Simulation summary

[PBEsol] monoclinic Ge8Se2TeS5 (space group #8): ρ = 4.982 g/cm³, ⟨d_NN⟩ = 2.530 angstrom, a-axis lattice constant = 7.974 angstrom, lattice constant b = 7.724 angstrom, unit-cell edge length c = 11.69 angstrom, β angle of the conventional unit cell = 108.1 deg
[r²SCAN] Cd5S4Se (space group I-4): CBM effective mass = 0.14 mₑ
[r²SCAN+SOC] (11-20)-oriented hexagonal Hf4GaSnN2 surface (space group #187), 6.4 Å film: D(E) averaged from about 0.2 eV below to about 0.2 eV above E_F = 0.490 states/eV per atom
[LDA] KSrRhH6 (space group F-43m), (110) surface, 8.1 Å film: IP = 5.04 eV